Calculated properties

Compound	Space group	System	Theory	Density of states within about 0.2 eV of the Fermi level [states/eV per atom]	Energy relative to the unstrained cell [meV/atom]	Mean in-plane stress, positive in tension [GPa]
tungsten mononitride	P63/mmc	-3% (0001) biaxial strain	DFT-PBEsol	0.326	50.20	-28.37